Simulation summary

At the PBEsol level, a neutral S_{Te} center (site 4 of 6) in ordered CdS0.125Se0.125Te0.75 (space group R3m, No. 160) (48-atom supercell, elemental reference states) shows a formation energy E_f of -0.41 eV.
At the r2SCAN+rVV10 level, a neutral V_{Zr} center in In2Cu2NiRhZr2 (space group P-4m2, No. 115) (32-atom supercell, elemental reference states) shows a formation energy E_f of 1.96 eV.
At the HSE06 level, the (11-20) surface plane of In2Cu2AgNi (space group P3m1, No. 156) (6.6 Å thin film) (remark: doubtful: the cell's symmetry or starting geometry may have kept it from a lower structure) shows a work function of 4.27 eV.
At the PBEsol level, ordered Mg0.25Cd0.75Te0.75Se0.25 (space group R3m, No. 160) shows a reciprocal of the direction-averaged inverse hole effective mass of 0.219 mₑ, a polycrystalline shear modulus in the Voigt-Reuss-Hill approximation of 13.79 GPa, an aggregate Young's modulus Y (VRH) of 37.31 GPa, a highest Γ-point phonon frequency of the simulation cell of 267.9 cm-1, a mixing enthalpy with respect to P-43m MgCd3Te4 and P-43m MgCd3Se4 of 9.655 meV/atom and a ν_VRH of 0.352.
According to r²SCAN, a Cd_{In} center in ordered CuIn0.5Ga0.5Te2 (space group I-42m, No. 121) (substitution level 1/4) has an energy of substitution of 0.16 eV.
At the LDA level, monoclinic hafnium oxide (remark: doubtful: it includes the strain energy of another functional's geometry) shows a ΔHf of -4.00 eV atom⁻¹. In the lab, HfO2 (P21/c) shows a formation enthalpy of -1144.7 kJ/mol (monoclinic, 298 K).
According to LDA, the (100) surface plane of Ga2Y2Mg (space group P4/mbm, No. 127) (11.0 Å thin film) has a density of electronic states g(E) within roughly 0.2 eV on either side of the Fermi level of 0.840 states/eV per atom.
According to SCAN, SrBa2S3 (space group P-3m1, No. 164) has a reciprocal of the direction-averaged inverse hole effective mass of 0.607 mₑ.
According to HSE06, the (100) surface of LaInOSe2 (space group P4/nmm) (8.2 Å film) has an ionisation energy of 5.22 eV.
At the EAM (force field) level, FeCo2Pt5Ni2 (space group P2/m) shows a polycrystalline shear modulus in the Voigt-Reuss-Hill approximation of 58.93 GPa, an aggregate Young's modulus Y (VRH) of 162.3 GPa, a ν_VRH of 0.377, a longitudinal sound speed in the polycrystalline material of 4.261 km s⁻¹, an isotropic aggregate VS of 1.891 km s⁻¹ and a θD from the mean sound velocity of 271.9 K.
According to HSE06, the (11-20) surface plane of ordered Mg0.4Zn0.6S0.6Te0.4 (space group R3m, No. 160) (6.1 Å thin film) has a calculated band gap of 3.14 eV.
According to r²SCAN, Sr substituting for Y in YNi2Zn3 (space group P6/mmm) (1 in 6) has a lattice parameter a of 5.147 Å, a length of lattice vector c of 3.988 Å, a doped-site bond distance d_avg, averaged over the 18 nearest neighbours of 3.205 Å and a volume change per atom of 1.395 %.
According to HSE06, InGa4PAs4 (space group Imm2) has a calculated band gap of 1.29 eV.
According to rVV10, a 2D sheet of SnCdSCl2 (space group Cmcm, No. 63) (1L nanosheet) has a ΔHf of -0.92 eV atom⁻¹.
According to r²SCAN, a neutral H vacancy (site 2 of 3) in RbHSeO4 (space group P1) (42-atom cell) has a calculated largest energy gap near the Fermi level of 3.570 eV and a calculated HOMO-LUMO energy gap ΔEHL of 1.072 eV.
According to PBEsol, ordered PbCd3Se2Te1.5S0.5 (space group Fmm2, No. 42) (remark: doubtful) has a reciprocal of the direction-averaged inverse hole effective mass of 1.045 mₑ.
At the r²SCAN level, the (11-20) surface plane of ordered Cd0.5Zn0.5Se (space group R3m, No. 160) (10.3 Å thin film) shows an ionisation energy of 5.95 eV.
According to HSE12, CuAg5 (space group Amm2, No. 38) has a density of electronic states g(E) within roughly 0.2 eV on either side of the Fermi level of 0.237 states/eV per atom.
At the r²SCAN level, a Pt_{Co} center (site 1 of 4) in Co7Ge4 (space group P-6m2, No. 187) (substitution level 1/21) shows a density of electronic states g(E) within roughly 0.4 eV on either side of the Fermi level of 0.768 states/eV per atom, a spin polarization P close to the Fermi level of -39.98 %, a total magnetization of the cell of 17.4 μ_B and a largest local spin magnetic moment μ_spin of 1.667 μ_B.
At the HSE06 level, an In_{Zn} center in ZnNi3Y2Ge4 (space group P-4m2, No. 115) (substitution level 1/4) shows an energy of substitution of 0.60 eV.
At the HISS level, the (100) surface plane of CdPb2SeTe2 (space group C2/m, No. 12) (13.0 Å thin film) (remark: doubtful: it includes the strain energy of another functional's geometry) shows a specific surface energy of 0.23 J/m².
At the PBEsol level, La2MgSiO6 (space group I4/m, No. 87) shows a V/N of 10.9 A^3/atom.
At the EAM (force field) level, AgNiPt2 (space group P4/mmm, No. 123) shows a V/N of 14.1 A^3/atom.
At the LDA level, Fe5Si2Ge (space group I4/mmm, No. 139) shows a V/N of 10.3 A^3/atom.
According to GAM, ZnMoZrHf (space group P4mm, No. 99) has a density of electronic states g(E) within roughly 0.4 eV on either side of the Fermi level of 0.898 states/eV per atom.
According to r²SCAN, a Zr_{Sn} center in TiSn2O4 (space group P42/mbc, No. 135) (substitution level 1/8) has a total magnetization of the cell of 2 μ_B and a largest local spin magnetic moment μ_spin of 0.376 μ_B.
At the r2SCAN+rVV10 level, Cu substituting for Cr in MgCrPd6 (space group Pmmm) (1 in 4) (remark: doubtful: it includes the strain energy of another functional's geometry) shows an energy of substitution of 0.51 eV.
According to HSE06+D3(BJ), a Sn_{In} center (site 2 of 3) in ordered In0.75Ga0.25Se (space group R3m, No. 160) (substitution level 1/12) (remark: doubtful) has a calculated largest energy gap near the Fermi level of 0.495 eV, a total magnetization of the cell of 0.250 μ_B and a largest local spin magnetic moment μ_spin of 0.041 μ_B.
According to PET-OMAD-S (machine-learned potential), a neutral Se_{i} center in Pb3La5Se (space group P63/mcm, No. 193) (36-atom supercell, elemental reference states) has a formation energy E_f of -1.93 eV.
According to MACE-MPA-0 (machine-learned potential), Zr6C3O2 (space group C2/m) has a polycrystalline shear modulus in the Voigt-Reuss-Hill approximation of 99.93 GPa, an aggregate Young's modulus Y (VRH) of 253.2 GPa, a ν_VRH of 0.267, a longitudinal sound speed in the polycrystalline material of 6.860 km s⁻¹, an isotropic aggregate VS of 3.870 km s⁻¹ and a θD from the mean sound velocity of 532.8 K.
According to optB86b-vdW, a slab cut parallel to the (100) plane of NiPtFeMo (roughly 7 angstroms thick) has a density of electronic states g(E) within roughly 0.2 eV on either side of the Fermi level of 1.058 states/eV per atom, a spin polarization P close to the Fermi level of -16.97 % and a largest local spin magnetic moment μ_spin of 2.579 μ_B.
According to PBEsol, Au substituting for Ir (site 1 of 2) in Hf2Ir2CoNiAl2 (space group P-4m2) (1 in 8) has a density of electronic states g(E) within roughly 0.4 eV on either side of the Fermi level of 0.544 states/eV per atom, a spin polarization P close to the Fermi level of 4.71 % and a largest local spin magnetic moment μ_spin of 0.907 μ_B.